Computed values

## BaFe$_2$S$_4$ (Cccm)
DFT-r2SCAN results
net moment: 0.00 μB per atom

## MgO$_4$Ti$_2$ (I4$_1$/a)
r²SCAN+U results
net moment: 0.00 μB per atom

## CoNiPd4Si3 (Amm2)
DFT-r2SCAN results
remark: the magnetic order is undecided
net moment: 0.18 μB per atom

## AuMnNbSiSn (Pmc2$_1$)
DFT-r2SCAN results
net moment: 0.00 μB per atom

## Cu$_2$Rb$_3$Se$_8$Ti$_3$Tl (R$\bar{3}$m)
DFT-r2SCAN results
remark: the magnetic order is undecided
net moment: 0.12 μB per atom

## MnNb$_2$W$_6$ (P$\bar{3}$m1)
DFT-r2SCAN results
net moment: 0.00 μB per atom

## Cu2Zn3S4 (P63/mmc)
r²SCAN+rVV10 results
net moment: 0.00 μB per atom

## ZnGa2As2 (Pmm2)
r²SCAN+rVV10 results
net moment: 0.00 μB per atom

## InSiZn$_3$ (Pm)
DFT-r2SCAN results
net moment: 0.00 μB per atom

## Cr$_7$Lu$_2$N$_9$ (P$\bar{3}$m1)
DFT-HSE06 results
net moment: 0.00 μB per atom

## SrCa2O3 (P-3m1)
DFT-r2SCAN results
net moment: 0.00 μB per atom

## CoIrMnSi (C2)
DFT-r2SCAN results
net moment: 0.00 μB per atom

## ScSi$_3$Y$_3$ (Cmcm)
DFT-r2SCAN results
remark: the magnetic order is undecided
net moment: 0.00 μB per atom

## Ga$_9$W (C2/m)
DFT-r2SCAN results
net moment: 0.00 μB per atom

## N$_6$Ta$_3$Y (P2$_1$/c)
DFT-r2SCAN results
net moment: 0.00 μB per atom

## SnWO5 (P4/nmm)
r²SCAN+rVV10 results
net moment: 0.00 μB per atom

## Ag$_2$O$_3$Se (P$\bar{3}$)
r²SCAN+rVV10 results
net moment: 0.00 μB per atom

## Fe$_8$S$_8$V (Fm$\bar{3}$m)
DFT-r2SCAN results
net moment: 0.00 μB per atom

## H$_3$Mo$_2$Re$_2$ (Pbam)
DFT-r2SCAN results
net moment: 0.00 μB per atom

## Mg$_4$Na (I$\bar{4}$)
DFT-r2SCAN results
net moment: 0.00 μB per atom

## FeO$_7$P$_2$Sr (P2$_1$/c)
r²SCAN+U results
net moment: 0.00 μB per atom

## pyrite-type F$_2$Mg
r²SCAN0 results
net moment: 0.00 μB per atom

## C$_5$CrHf$_4$ (I4/m)
DFT-r2SCAN results
net moment: 0.00 μB per atom

## Cl$_2$Cs$_2$I$_4$Sn (I4/mmm)
DFT-r2SCAN results
net moment: 0.00 μB per atom

## Ag26W7O34 (P2)
DFT-HSE06 results
net moment: 0.00 μB per atom

## Sc3NbN4 (P3m1)
DFT-r2SCAN results
net moment: 0.00 μB per atom

## AsBePSn (Cc)
DFT-r2SCAN results
net moment: 0.00 μB per atom

## Bi4Co2O9 (P1)
DFT-r2SCAN results
net moment: 0.00 μB per atom

## Al$_3$C (P1)
DFT-r2SCAN results
net moment: 0.00 μB per atom

## C$_2$Hf$_3$V$_2$ (I4/mmm)
DFT-r2SCAN results
net moment: 0.00 μB per atom

## Fe$_2$IrMnO$_6$ (I2$_1$2$_1$2$_1$)
r²SCAN+U results
net moment: 0.10 μB per atom

## AlBFeO$_4$ (Pnma)
r²SCAN+U results
net moment: 0.00 μB per atom